Computed values

At the r2SCAN+rVV10 level, the monoclinic Zr5N2 (510) surface in C2/c shows a work function φ of 3.95 eV.